{"compound": "cubic PbTiO3(110) on top of LaTaO4(001), fit 2", "method": "r2SCAN+rVV10", "work of separation W_sep [J/m^2]": 1.59, "shortest interatomic distance across the interface [Å]": 2.08, "interface dipole potential step ΔV [eV]": -0.489}
{"compound": "In(110) on top of ZrGe2(001), fit 3", "method": "r2SCAN+rVV10", "work of separation W_sep [J/m^2]": 1.44, "shortest interatomic distance across the interface [Å]": 2.74, "ΔΦ (In relative to ZrGe2) [eV]": -0.115}
{"compound": "Ti3Al(0001) on top of WC(10-10), fit 3", "method": "r2SCAN+rVV10", "work of separation W_sep [J/m^2]": 5.84, "shortest interatomic distance across the interface [Å]": 1.97, "ΔΦ (Ti3Al relative to WC) [eV]": -1.08}
{"compound": "AcOBr(001) on top of InAs(100)", "method": "r2SCAN+rVV10", "work of separation W_sep [J/m^2]": 0.488, "shortest interatomic distance across the interface [Å]": 3.03, "interface dipole potential step ΔV [eV]": -0.00771}